Relaxed structures from a DFT study of interstitial Be at the threading edge (a-type) dislocation in AlN (P63mc)

They can include metastable forms and reference structures, such as a clean host or a free molecule. Learned potentials proposed many of the starting structures, and made any amorphous part.

The defect in the dipole's cell (Al340BeN340, charge +2), relaxed in r2SCAN:
681
Lattice="26.4386 0 -0.0002 1.6211 26.9622 -0.0001 0 0 9.9566" pbc="T T T"
Al 22.167 16.172 0.007
Al 1.516 16.697 -0.001
Al 23.393 19.037 0.007
Al 26.307 19.345 0.018
Al 2.859 19.523 0.003
Al 22.2 24.461 0.007
Al 25.609 24.653 0.009
Al 2.478 24.796 0
Al 24.425 22.038 0.116
Al 21.548 20.594 1.716
N 8.973 9.058 1.816
N 20.782 18.957 1.795
N 20.193 21.849 1.841
N 18.943 0.171 1.902
N 22.212 0.156 1.909
N 15.633 0.331 1.897
N 25.524 0.286 1.905
N 2.41 0.457 1.901
N 12.309 0.538 1.897
N 5.725 0.615 1.899
N 9.014 0.661 1.899
N 20.586 2.815 1.896
N 23.824 2.842 1.898
N 17.345 2.88 1.895
N 0.666 2.961 1.898
N 14.05 3.046 1.895
N 3.986 3.131 1.898
N 7.346 3.321 1.9
N 10.697 3.276 1.898
N 19.02 5.505 1.89
N 22.199 5.482 1.89
N 25.39 5.539 1.893
N 15.819 5.612 1.893
N 2.182 5.676 1.897
N 12.544 5.821 1.899
N 5.483 5.897 1.905
N 8.993 6.243 1.927
N 20.66 8.181 1.881
N 23.724 8.196 1.883
N 17.614 8.262 1.879
N 26.774 8.306 1.883
N 14.621 8.435 1.875
N 3.328 8.501 1.878
N 11.74 8.712 1.852
N 6.193 8.788 1.851
N 19.202 10.935 1.872
N 22.184 10.886 1.875
N 25.165 10.97 1.878
N 16.257 11.106 1.872
N 1.666 11.167 1.879
N 13.356 11.348 1.866
N 4.571 11.406 1.869
N 7.476 11.632 1.853
N 10.47 11.609 1.852
N 20.703 13.599 1.866
N 23.649 13.624 1.873
N 17.781 13.77 1.868
N 26.557 13.84 1.881
N 14.881 14.015 1.871
N 3.035 14.061 1.878
N 11.96 14.229 1.865
N 5.971 14.253 1.869
N 8.969 14.311 1.864
N 22.172 16.261 1.868
N 19.28 16.405 1.864
N 25.023 16.505 1.879
N 1.5 16.724 1.888
N 16.403 16.686 1.873
N 4.453 16.9 1.881
N 13.466 16.881 1.871
N 7.457 16.99 1.874
N 10.475 16.984 1.871
N 23.428 19.231 1.88
N 18.01 19.342 1.878
N 26.323 19.375 1.903
N 2.862 19.538 1.892
N 15.056 19.529 1.874
N 5.904 19.643 1.885
N 12.035 19.642 1.877
N 8.973 19.681 1.88
N 16.958 22.086 1.89
N 27.502 22.109 1.895
N 4.231 22.241 1.897
N 13.752 22.249 1.888
N 7.405 22.322 1.891
N 10.576 22.327 1.888
N 22.202 24.389 1.928
N 18.834 24.575 1.902
N 25.578 24.569 1.918
N 2.471 24.764 1.906
N 15.506 24.791 1.894
N 5.749 24.906 1.899
N 12.236 24.936 1.894
N 8.997 24.975 1.895
N 24.293 21.859 1.95
Al 18.468 21.093 2.444
Al 18.954 1.997 2.475
Al 22.208 1.98 2.479
Al 15.664 2.143 2.472
Al 25.491 2.089 2.481
Al 2.362 2.251 2.479
Al 12.338 2.349 2.473
Al 5.695 2.421 2.476
Al 9.014 2.478 2.474
Al 20.603 4.62 2.476
Al 23.806 4.646 2.478
Al 17.396 4.686 2.474
Al 0.598 4.756 2.479
Al 14.143 4.844 2.475
Al 3.875 4.92 2.48
Al 7.25 5.119 2.493
Al 10.807 5.066 2.5
Al 19.109 7.302 2.477
Al 22.196 7.278 2.478
Al 25.286 7.336 2.48
Al 16.05 7.408 2.478
Al 1.91 7.467 2.482
Al 13.053 7.593 2.479
Al 4.896 7.659 2.482
Al 10.209 7.901 2.482
Al 7.697 7.96 2.493
Al 20.678 9.967 2.477
Al 23.699 9.983 2.479
Al 17.676 10.053 2.475
Al 26.697 10.098 2.48
Al 14.723 10.232 2.472
Al 3.204 10.296 2.477
Al 11.823 10.493 2.467
Al 6.1 10.555 2.472
Al 8.966 10.757 2.467
Al 19.194 12.709 2.473
Al 22.182 12.656 2.478
Al 25.164 12.746 2.482
Al 16.256 12.894 2.47
Al 1.65 12.959 2.479
Al 13.351 13.137 2.469
Al 4.564 13.187 2.476
Al 7.485 13.379 2.474
Al 10.444 13.359 2.471
Al 20.683 15.349 2.474
Al 23.664 15.376 2.486
Al 17.756 15.544 2.468
Al 26.56 15.622 2.486
Al 3.037 15.845 2.483
Al 14.867 15.805 2.47
Al 5.981 16.022 2.478
Al 11.941 16.001 2.472
Al 8.965 16.078 2.474
Al 22.151 17.979 2.499
Al 19.297 18.162 2.462
Al 24.982 18.262 2.497
Al 1.443 18.505 2.496
Al 16.456 18.477 2.47
Al 4.42 18.679 2.483
Al 13.506 18.663 2.471
Al 7.45 18.767 2.477
Al 10.491 18.762 2.473
Al 26.06 21.136 2.527
Al 2.704 21.315 2.49
Al 15.285 21.304 2.462
Al 5.845 21.426 2.479
Al 12.132 21.424 2.47
Al 8.989 21.464 2.474
Al 20.455 23.647 2.455
Al 23.957 23.668 2.528
Al 17.099 23.883 2.463
Al 27.316 23.889 2.493
Al 4.152 24.028 2.482
Al 13.827 24.041 2.469
Al 7.389 24.112 2.476
Al 10.603 24.119 2.473
Al 22.195 26.264 2.479
Al 18.872 26.4 2.467
Al 25.523 26.383 2.49
Al 2.414 26.555 2.484
Al 15.545 26.597 2.469
Al 5.722 26.702 2.478
Al 12.255 26.741 2.472
Al 8.997 26.776 2.474
Be 23.615 20.621 2.8
N 10.244 7.819 4.338
N 7.669 7.856 4.34
N 8.963 10.727 4.324
N 10.435 13.34 4.347
N 7.489 13.36 4.349
N 20.675 15.331 4.349
N 22.167 17.925 4.346
N 19.313 18.15 4.343
N 22.892 20.717 4.26
N 18.954 2.011 4.387
N 22.208 1.993 4.389
N 25.489 2.109 4.389
N 15.663 2.165 4.384
N 2.359 2.275 4.388
N 5.695 2.444 4.391
N 12.335 2.371 4.388
N 9.013 2.499 4.389
N 20.605 4.63 4.38
N 17.4 4.697 4.379
N 23.804 4.657 4.381
N 0.591 4.771 4.382
N 3.867 4.939 4.386
N 14.148 4.862 4.382
N 7.255 5.144 4.393
N 10.787 5.101 4.389
N 19.114 7.301 4.369
N 22.196 7.28 4.371
N 25.28 7.335 4.371
N 16.064 7.399 4.366
N 1.893 7.458 4.369
N 4.861 7.631 4.361
N 13.084 7.569 4.359
N 17.671 10.041 4.362
N 20.677 9.962 4.364
N 23.7 9.978 4.367
N 26.701 10.085 4.367
N 14.718 10.214 4.36
N 3.207 10.277 4.365
N 6.103 10.525 4.35
N 11.819 10.466 4.35
N 22.183 12.65 4.362
N 19.183 12.697 4.358
N 25.176 12.732 4.366
N 1.663 12.94 4.369
N 16.242 12.878 4.359
N 13.338 13.117 4.357
N 4.575 13.168 4.362
N 23.679 15.358 4.359
N 17.746 15.532 4.354
N 26.568 15.603 4.373
N 3.041 15.832 4.372
N 14.861 15.789 4.36
N 5.985 16.012 4.363
N 11.934 15.987 4.358
N 8.963 16.068 4.358
N 24.964 18.237 4.37
N 1.418 18.5 4.386
N 16.479 18.465 4.361
N 4.409 18.676 4.377
N 13.516 18.655 4.365
N 7.447 18.766 4.371
N 10.494 18.759 4.367
N 18.532 21.097 4.391
N 25.912 21.137 4.432
N 2.654 21.322 4.401
N 15.314 21.306 4.379
N 5.829 21.434 4.385
N 12.145 21.43 4.377
N 8.989 21.471 4.378
N 20.456 23.67 4.385
N 23.938 23.69 4.431
N 17.112 23.894 4.384
N 27.288 23.892 4.407
N 4.139 24.043 4.394
N 7.386 24.128 4.386
N 10.606 24.132 4.382
N 13.836 24.054 4.382
N 22.191 26.275 4.397
N 18.871 26.427 4.384
N 25.518 26.397 4.402
N 2.407 26.574 4.395
N 15.547 26.617 4.385
N 5.719 26.724 4.39
N 8.998 26.796 4.387
N 12.256 26.759 4.385
Al 12.549 5.831 4.936
Al 5.467 5.906 4.937
Al 8.975 6.304 4.86
Al 8.97 8.999 4.937
Al 18.937 0.217 4.965
Al 22.218 0.199 4.97
Al 25.533 0.324 4.972
Al 15.616 0.377 4.961
Al 2.415 0.489 4.969
Al 5.727 0.641 4.964
Al 12.298 0.569 4.96
Al 9.01 0.684 4.96
Al 20.587 2.842 4.964
Al 17.34 2.911 4.96
Al 23.83 2.871 4.965
Al 0.67 2.991 4.964
Al 14.043 3.078 4.957
Al 3.985 3.16 4.961
Al 7.344 3.346 4.953
Al 10.692 3.309 4.951
Al 19.023 5.518 4.959
Al 22.2 5.495 4.962
Al 15.824 5.624 4.953
Al 25.388 5.554 4.961
Al 2.173 5.689 4.956
Al 20.661 8.177 4.963
Al 23.725 8.192 4.965
Al 17.614 8.253 4.962
Al 26.774 8.297 4.965
Al 14.623 8.418 4.96
Al 3.323 8.483 4.964
Al 6.199 8.747 4.954
Al 11.735 8.678 4.95
Al 19.192 10.915 4.964
Al 22.185 10.869 4.968
Al 25.175 10.948 4.969
Al 1.68 11.141 4.966
Al 16.242 11.082 4.961
Al 13.339 11.321 4.957
Al 4.586 11.379 4.963
Al 7.485 11.601 4.958
Al 10.454 11.577 4.955
Al 20.691 13.563 4.968
Al 23.663 13.588 4.973
Al 17.759 13.738 4.963
Al 26.581 13.804 4.972
Al 3.056 14.033 4.969
Al 14.856 13.985 4.959
Al 5.986 14.23 4.964
Al 11.941 14.203 4.959
Al 8.967 14.292 4.959
Al 22.173 16.182 4.97
Al 19.261 16.349 4.964
Al 25.048 16.451 4.985
Al 1.518 16.696 4.979
Al 16.38 16.655 4.962
Al 4.467 16.881 4.973
Al 13.45 16.858 4.963
Al 7.461 16.977 4.966
Al 10.469 16.969 4.963
Al 23.45 19.074 5.004
Al 18.014 19.307 4.969
Al 26.311 19.344 5
Al 2.859 19.525 4.985
Al 15.059 19.51 4.968
Al 5.905 19.639 4.973
Al 12.035 19.634 4.966
Al 8.974 19.677 4.967
Al 24.147 21.899 5.036
Al 16.93 22.112 4.97
Al 27.456 22.113 5.008
Al 4.222 22.253 4.98
Al 7.404 22.333 4.97
Al 10.574 22.337 4.965
Al 13.747 22.26 4.965
Al 22.213 24.467 4.979
Al 25.583 24.609 4.992
Al 18.793 24.652 4.961
Al 2.472 24.79 4.979
Al 15.489 24.824 4.963
Al 5.751 24.929 4.971
Al 8.996 24.994 4.965
Al 12.229 24.958 4.963
Al 20.803 18.795 5.081
Al 20.035 22.017 5.076
N 11.74 8.712 6.831
N 6.193 8.788 6.83
N 8.973 9.058 6.794
N 13.356 11.349 6.845
N 4.572 11.407 6.848
N 7.476 11.632 6.831
N 10.47 11.609 6.83
N 20.699 13.592 6.844
N 23.65 13.616 6.85
N 17.786 13.779 6.848
N 14.881 14.015 6.849
N 11.961 14.229 6.844
N 5.971 14.254 6.848
N 8.97 14.311 6.843
N 22.162 16.221 6.825
N 19.298 16.428 6.838
N 13.469 16.881 6.85
N 10.476 16.984 6.85
N 18.02 19.337 6.841
N 18.94 0.178 6.882
N 22.211 0.165 6.885
N 15.634 0.329 6.876
N 25.52 0.282 6.884
N 2.406 0.452 6.88
N 12.31 0.536 6.875
N 5.724 0.613 6.878
N 9.014 0.66 6.877
N 20.585 2.817 6.875
N 23.825 2.843 6.877
N 17.343 2.882 6.873
N 0.666 2.96 6.876
N 14.051 3.045 6.874
N 3.984 3.13 6.877
N 7.345 3.32 6.878
N 10.698 3.275 6.876
N 19.019 5.506 6.868
N 22.199 5.482 6.869
N 25.39 5.54 6.871
N 15.818 5.612 6.871
N 2.182 5.676 6.875
N 12.544 5.821 6.878
N 5.483 5.897 6.883
N 8.992 6.243 6.906
N 20.66 8.18 6.859
N 23.725 8.196 6.861
N 17.614 8.262 6.857
N 26.775 8.305 6.861
N 14.621 8.436 6.853
N 3.328 8.501 6.856
N 19.2 10.933 6.85
N 22.184 10.884 6.853
N 25.165 10.968 6.856
N 16.258 11.109 6.851
N 1.666 11.166 6.857
N 26.559 13.838 6.861
N 3.035 14.062 6.857
N 25.022 16.497 6.872
N 1.497 16.726 6.867
N 16.406 16.687 6.85
N 4.452 16.901 6.859
N 7.456 16.99 6.853
N 20.85 19.089 6.868
N 23.42 19.138 6.888
N 26.296 19.369 6.881
N 2.849 19.534 6.871
N 15.065 19.527 6.854
N 5.899 19.642 6.864
N 12.038 19.641 6.856
N 8.972 19.68 6.859
N 20.367 21.828 6.892
N 24.016 21.841 6.944
N 16.986 22.079 6.868
N 27.407 22.081 6.906
N 4.206 22.235 6.879
N 13.76 22.246 6.866
N 7.399 22.32 6.87
N 10.576 22.326 6.867
N 22.198 24.436 6.901
N 18.842 24.567 6.873
N 25.555 24.556 6.907
N 2.455 24.751 6.887
N 15.511 24.786 6.874
N 5.743 24.901 6.878
N 12.238 24.934 6.872
N 8.995 24.973 6.874
Al 22.149 20.641 7.283
Al 11.823 10.493 7.445
Al 6.1 10.555 7.45
Al 8.966 10.757 7.445
Al 16.258 12.899 7.449
Al 13.352 13.137 7.447
Al 10.445 13.359 7.45
Al 17.767 15.558 7.449
Al 14.871 15.805 7.449
Al 19.328 18.195 7.446
Al 18.505 21.065 7.439
Al 25.829 21.119 7.441
Al 15.297 21.302 7.445
Al 12.135 21.424 7.448
Al 20.494 23.678 7.448
Al 17.109 23.877 7.448
Al 13.83 24.039 7.449
Al 15.547 26.594 7.449
Al 18.952 2.001 7.453
Al 22.209 1.984 7.456
Al 15.665 2.142 7.451
Al 25.49 2.087 7.457
Al 2.361 2.248 7.457
Al 12.338 2.348 7.451
Al 5.694 2.419 7.454
Al 9.013 2.478 7.452
Al 20.603 4.621 7.454
Al 23.806 4.646 7.456
Al 17.395 4.687 7.453
Al 0.598 4.755 7.457
Al 14.143 4.844 7.454
Al 3.875 4.919 7.458
Al 7.249 5.118 7.471
Al 10.807 5.066 7.478
Al 19.108 7.303 7.455
Al 22.196 7.278 7.456
Al 25.286 7.335 7.458
Al 16.049 7.408 7.456
Al 1.91 7.466 7.46
Al 13.053 7.593 7.457
Al 4.896 7.658 7.461
Al 10.209 7.901 7.46
Al 7.697 7.96 7.471
Al 20.677 9.966 7.455
Al 23.699 9.982 7.457
Al 17.675 10.053 7.453
Al 26.697 10.097 7.459
Al 14.724 10.234 7.45
Al 3.205 10.296 7.456
Al 19.192 12.706 7.453
Al 22.181 12.653 7.456
Al 25.165 12.743 7.46
Al 1.651 12.958 7.458
Al 4.564 13.188 7.454
Al 7.484 13.379 7.452
Al 20.679 15.339 7.457
Al 23.663 15.366 7.464
Al 26.558 15.623 7.464
Al 3.034 15.848 7.46
Al 5.98 16.023 7.456
Al 11.942 16.001 7.451
Al 8.965 16.078 7.452
Al 22.173 17.925 7.453
Al 24.943 18.279 7.473
Al 1.418 18.513 7.469
Al 16.467 18.475 7.451
Al 4.411 18.681 7.46
Al 13.51 18.663 7.45
Al 7.447 18.768 7.455
Al 10.492 18.763 7.451
Al 2.654 21.31 7.457
Al 5.832 21.425 7.455
Al 8.986 21.464 7.452
Al 23.913 23.647 7.467
Al 27.287 23.872 7.466
Al 4.142 24.023 7.459
Al 7.385 24.111 7.455
Al 10.603 24.118 7.451
Al 22.197 26.281 7.459
Al 18.875 26.397 7.451
Al 25.515 26.377 7.457
Al 2.408 26.547 7.459
Al 5.719 26.699 7.455
Al 12.255 26.739 7.45
Al 8.996 26.775 7.452
N 19.114 7.301 9.347
N 22.196 7.28 9.349
N 25.28 7.336 9.35
N 16.064 7.398 9.344
N 1.893 7.459 9.347
N 4.861 7.631 9.339
N 13.084 7.568 9.337
N 10.244 7.819 9.316
N 7.669 7.856 9.319
N 17.671 10.04 9.341
N 20.676 9.961 9.343
N 23.7 9.977 9.345
N 26.701 10.085 9.346
N 14.719 10.214 9.338
N 3.207 10.278 9.343
N 6.102 10.525 9.329
N 11.819 10.466 9.328
N 8.963 10.727 9.302
N 22.182 12.647 9.34
N 19.182 12.695 9.337
N 25.176 12.731 9.344
N 1.661 12.943 9.347
N 16.243 12.879 9.337
N 13.338 13.117 9.335
N 4.574 13.169 9.34
N 10.435 13.34 9.325
N 7.489 13.36 9.327
N 20.672 15.326 9.334
N 23.674 15.35 9.342
N 17.752 15.534 9.333
N 14.862 15.789 9.339
N 5.984 16.011 9.341
N 11.935 15.988 9.336
N 8.963 16.068 9.336
N 22.174 17.874 9.301
N 19.301 18.144 9.303
N 16.477 18.465 9.342
N 13.516 18.655 9.343
N 7.446 18.765 9.348
N 10.494 18.759 9.345
N 18.519 21.084 9.348
N 18.953 2.008 9.366
N 22.207 1.996 9.368
N 25.49 2.114 9.366
N 15.665 2.16 9.363
N 2.36 2.276 9.366
N 5.695 2.444 9.369
N 12.335 2.37 9.366
N 9.013 2.498 9.368
N 20.604 4.63 9.358
N 17.4 4.696 9.358
N 23.804 4.658 9.359
N 0.592 4.773 9.36
N 3.867 4.94 9.364
N 14.148 4.86 9.361
N 7.255 5.144 9.371
N 10.787 5.1 9.367
N 26.563 15.612 9.352
N 3.039 15.834 9.35
N 24.938 18.271 9.365
N 1.409 18.504 9.364
N 4.407 18.675 9.355
N 25.888 21.129 9.38
N 2.657 21.316 9.368
N 15.316 21.308 9.358
N 5.83 21.433 9.361
N 12.146 21.43 9.355
N 8.989 21.471 9.356
N 20.472 23.672 9.362
N 23.94 23.683 9.41
N 17.118 23.89 9.364
N 27.286 23.896 9.384
N 4.138 24.043 9.371
N 7.386 24.127 9.364
N 10.606 24.132 9.36
N 13.837 24.054 9.361
N 22.197 26.272 9.383
N 18.874 26.411 9.366
N 25.518 26.415 9.372
N 2.406 26.577 9.371
N 15.548 26.614 9.364
N 5.719 26.724 9.368
N 8.998 26.796 9.365
N 12.256 26.759 9.363
N 21.796 20.62 9.656
Al 8.975 6.304 9.838
Al 20.199 21.885 9.848
Al 18.936 0.211 9.943
Al 25.538 0.334 9.949
Al 15.62 0.369 9.938
Al 2.416 0.492 9.947
Al 5.727 0.641 9.942
Al 12.299 0.568 9.937
Al 9.01 0.684 9.938
Al 20.586 2.843 9.942
Al 17.34 2.909 9.939
Al 23.829 2.873 9.943
Al 0.671 2.994 9.942
Al 14.044 3.076 9.935
Al 3.986 3.16 9.939
Al 7.344 3.346 9.931
Al 10.693 3.308 9.929
Al 19.022 5.518 9.938
Al 22.2 5.495 9.94
Al 15.824 5.624 9.932
Al 25.389 5.554 9.939
Al 2.173 5.69 9.934
Al 12.55 5.831 9.915
Al 5.467 5.907 9.915
Al 20.66 8.176 9.942
Al 23.725 8.192 9.943
Al 17.614 8.253 9.94
Al 26.774 8.297 9.943
Al 14.623 8.418 9.938
Al 3.323 8.484 9.942
Al 6.199 8.748 9.932
Al 11.735 8.678 9.928
Al 8.97 8.999 9.916
Al 19.191 10.913 9.943
Al 22.185 10.867 9.946
Al 25.176 10.948 9.947
Al 1.679 11.143 9.945
Al 16.242 11.082 9.939
Al 13.339 11.321 9.935
Al 4.586 11.38 9.941
Al 7.485 11.601 9.936
Al 10.454 11.577 9.934
Al 20.69 13.56 9.947
Al 17.761 13.741 9.939
Al 26.578 13.807 9.948
Al 3.056 14.034 9.947
Al 14.857 13.985 9.937
Al 5.986 14.23 9.942
Al 11.941 14.203 9.937
Al 8.967 14.292 9.937
Al 19.267 16.365 9.943
Al 16.383 16.655 9.939
Al 13.451 16.858 9.94
Al 7.461 16.977 9.944
Al 10.469 16.969 9.941
Al 20.82 18.906 9.873
Al 18.018 19.307 9.948
Al 15.059 19.512 9.944
Al 12.035 19.634 9.943
Al 8.973 19.677 9.945
Al 16.953 22.102 9.938
Al 7.405 22.333 9.947
Al 10.575 22.337 9.943
Al 13.75 22.259 9.941
Al 18.814 24.62 9.943
Al 15.494 24.82 9.94
Al 5.753 24.929 9.949
Al 8.997 24.994 9.943
Al 12.23 24.957 9.941
Al 22.216 0.204 9.95
Al 23.662 13.584 9.952
Al 25.038 16.454 9.95
Al 4.466 16.88 9.95
Al 5.905 19.638 9.95
Al 27.488 22.117 9.95
Al 4.227 22.252 9.952
